Task: estimate the r2SCAN+U result for Ni5Fe6TiO16 [P2/m].
Answer: E_f -1.73 eV atom⁻¹

Q: What does r2SCAN+rVV10 give for B₂TeS₂ [Cmcm, no. 63]?
A: The E_f is -0.12 eV atom⁻¹.